Simulation summary

PBEsol run on polar orthorhombic (Pca21) ZrO2 with Ga on 6.25% of the cation sites and compensating vacancies on 1.56% of the O sites, (001) film at -1% biaxial strain, one quasi-random Zr30Ga2O63 cell (remark: not checked against measurements) finished: mean static permittivity (at fixed strain) = 28.7, static permittivity normal to the film (at fixed strain) = 36.2, mean optical permittivity = 5.45, static permittivity along the long axis a (at fixed strain) = 22.1, static permittivity along b (at fixed strain) = 27.8, static permittivity along the polar axis c (at fixed strain) = 36.2
r2SCAN+rVV10 run on Ti-doped monoclinic HfO2 (P21/c) with 6.25% of cation sites substituted, lattice-matched to the polar phase's (001) plane under +1% biaxial strain, own minimum-energy orientation, cation disorder from a single Hf30Ti2O64 SQS (remark: not checked against measurements) finished: mean static permittivity (at fixed strain) = 19.2, static permittivity normal to the film (at fixed strain, with its long axis along the film's normal and its twofold axis in the film's plane) = 15.7, mean optical permittivity = 4.74, lowest principal static permittivity (at fixed strain) = 15.2, middle principal static permittivity (at fixed strain) = 21.0, highest principal static permittivity (at fixed strain) = 21.6
r2SCAN run on Pca2₁ ZrO2 with 3.12% Be on cation sites, compensated by vacancies on 1.56% of O sites, (001) layer biaxially strained by 0%, one Zr31BeO63 quasirandom cell, no configurational averaging (remark: not checked against measurements) finished: mean static permittivity (at fixed strain) = 27.8, static permittivity normal to the film (at fixed strain) = 32.5, mean optical permittivity = 4.94, static permittivity along the long axis a (at fixed strain) = 22.3, static permittivity along b (at fixed strain) = 28.4, static permittivity along the polar axis c (at fixed strain) = 32.5
PBEsol run on Y/W co-doped tetragonal Hf0.5Zr0.5O2 (P42/nmc) with 12.5% Y and 6.25% W on the cation sites, fully relaxed Hf13Zr13Y4W2O64 supercell, one special quasi-random structure (remark: the same calculation in r2SCAN+rVV10 missed its lab check; the tetragonal cell is distorted, and is tetragonal only on average) finished: mean static permittivity (at fixed strain) = 40.9, lowest principal static permittivity (at fixed strain) = 22.5, middle principal static permittivity (at fixed strain) = 43.8, highest principal static permittivity (at fixed strain) = 56.3
r2SCAN+rVV10 with PBEsol's Born charges and ε∞ run on Sr3Ti2O7 in the Ruddlesden-Popper structure with 1 substitutional Pb on the Sr sublattice per 2-formula-unit cell, stress-free, space group P1, the ideal Ruddlesden-Popper cell's axes a ≤ b, single domain at 0 K and fixed strain (remark: this method missed its lab check; the cell is polar, so this may be a frozen ferroelectric's response) finished: mean static permittivity = 118, static permittivity along a = 187, static permittivity along b = 123, static permittivity along c = 43.7
LDA run on Be-doped rutile TiO2 with 1 Be replacing Ti and 2 interstitial H per 8 formula units, configuration: lowest energy found, geometry: stress-free, space group: P1, axes: ideal rutile with a ≤ b, single domain, 0 K, fixed strain (remark: the same calculation in r2SCAN+rVV10 missed its lab check; the rutile cell is partly reconstructed; the cell is polar, so this may be a frozen ferroelectric's response; undoped rutile TiO2 comes out much too soft) finished: mean static permittivity = 56.0, static permittivity along a = 48.5, static permittivity along b = 65.2, static permittivity along c = 54.2
r2SCAN+rVV10 run on Pb-doped, O-deficient tetragonal HfO2 (P42/nmc) with Pb on 3.12% of cation sites and compensating vacancies on 1.56% of O sites, fully relaxed Hf31PbO63 supercell, one special quasi-random structure (remark: this method missed its lab check; the tetragonal cell is distorted, and is tetragonal only on average) finished: mean static permittivity (at fixed strain) = 28.0, lowest principal static permittivity (at fixed strain) = 22.6, middle principal static permittivity (at fixed strain) = 30.3, highest principal static permittivity (at fixed strain) = 31.2
PBEsol run on Si-substituted anatase TiO2 (1 Si on Ti sites per 8 formula units), (101) film at -2% biaxial strain, space group Cm, the ideal anatase cell's axes, single domain at 0 K and fixed strain (remark: the same calculation in r2SCAN+rVV10 missed its lab check) finished: mean static permittivity = 34.3, static permittivity normal to the film = 46.0, static permittivity along a = 46.3, static permittivity along b = 33.3, static permittivity along c = 23.4
r2SCAN+rVV10 run on La/Ta co-doped tetragonal ZrO2 (P42/nmc) with 6.25% La and 6.25% Ta on the cation sites, lattice-matched to the polar phase's (001) plane under 0% biaxial strain, own minimum-energy orientation, cation disorder from a single Zr28La2Ta2O64 SQS (remark: this method missed its lab check) finished: mean static permittivity (at fixed strain) = 56.6, static permittivity normal to the film (at fixed strain, with its fourfold axis in the film's plane) = 79.3, lowest principal static permittivity (at fixed strain) = 20.3, middle principal static permittivity (at fixed strain) = 59.8, highest principal static permittivity (at fixed strain) = 89.7
r2SCAN+rVV10 run on Sc-doped, O-deficient tetragonal Hf0.5Zr0.5O2 (P42/nmc) with Sc on 6.25% of cation sites and compensating vacancies on 1.56% of O sites, lattice-matched to the polar phase's (111) plane under +3% biaxial strain, own minimum-energy orientation, cation disorder from a single Hf15Zr15Sc2O63 SQS (remark: this method missed its lab check; the tetragonal cell is distorted, and is tetragonal only on average) finished: mean static permittivity (at fixed strain) = 28.1, static permittivity normal to the film (at fixed strain, with its fourfold axis at about 55° to the film's normal) = 23.4, lowest principal static permittivity (at fixed strain) = 20.1, middle principal static permittivity (at fixed strain) = 27.2, highest principal static permittivity (at fixed strain) = 37.0
r2SCAN+rVV10 with PBEsol's Born charges and ε∞ run on TiO2 (rutile), (100) film at +1% biaxial strain, space group C2/m, the ideal rutile cell's axes, single domain at 0 K and fixed strain (remark: this method missed its lab check; functionals disagree on whether it's polar; its symmetry isn't settled; undoped rutile TiO2 comes out much too soft) finished: mean static permittivity = 690, static permittivity normal to the film = 313, static permittivity along a = 313, static permittivity along b = 510, static permittivity along c = 1260
LDA run on polar orthorhombic (Pca21) Hf0.5Zr0.5O2 with Y on 6.25% of the cation sites, compensating vacancies on 1.56% of the O sites and uncompensated vacancies on 3.12% of the O sites, stress-free, one quasi-random Hf15Zr15Y2O61 cell (remark: not checked against measurements) finished: mean static permittivity (at fixed strain) = 23.7, mean optical permittivity = 5.82, static permittivity along the long axis a (at fixed strain) = 20.3, static permittivity along b (at fixed strain) = 24.9, static permittivity along the polar axis c (at fixed strain) = 25.9
PBEsol run on Ca-doped, O-deficient tetragonal ZrO2 (P42/nmc) with Ca on 3.12% of cation sites and compensating vacancies on 1.56% of O sites, lattice-matched to the polar phase's (111) plane under +1% biaxial strain, own minimum-energy orientation, cation disorder from a single Zr31CaO63 SQS (remark: the same calculation in r2SCAN+rVV10 missed its lab check) finished: mean static permittivity (at fixed strain) = 56.2, static permittivity normal to the film (at fixed strain, with its fourfold axis at about 55° to the film's normal) = 38.2, lowest principal static permittivity (at fixed strain) = 21.0, middle principal static permittivity (at fixed strain) = 50.9, highest principal static permittivity (at fixed strain) = 96.7
LDA run on monoclinic (P21/c) ZrO2, clamped to the polar phase's (011) plane at +2% biaxial strain, in its own lowest orientation (remark: not checked against measurements) finished: mean static permittivity (at fixed strain) = 21.6, static permittivity normal to the film (at fixed strain, with its long axis at about 45° to the film's normal, its twofold axis in the film's plane and the normal within its obtuse angle) = 22.8, mean optical permittivity = 5.54, lowest principal static permittivity (at fixed strain) = 19.8, middle principal static permittivity (at fixed strain) = 21.8, highest principal static permittivity (at fixed strain) = 23.3
LDA run on rutile TiO2/GeO2 (110) superlattice, 2 and 2 cation planes in turn, stress-free, space group Pmma, the ideal rutile cell's axes a ≤ b, single domain at 0 K and fixed strain (remark: the same calculation in r2SCAN+rVV10 missed its lab check; the soft mode is very sensitive to the pseudopotentials; undoped rutile TiO2 comes out much too soft) finished: mean static permittivity = 70.0, static permittivity normal to the layers = 26.5, static permittivity along a = 36.5, static permittivity along b = 36.5, static permittivity along c = 137
PBEsol run on Sn-doped monoclinic HfO2 (P21/c) with 25% of cation sites substituted, fully relaxed Hf24Sn8O64 supercell, one special quasi-random structure finished: mean static permittivity (at fixed strain) = 19.2, lowest principal static permittivity (at fixed strain) = 15.1, middle principal static permittivity (at fixed strain) = 19.1, highest principal static permittivity (at fixed strain) = 23.3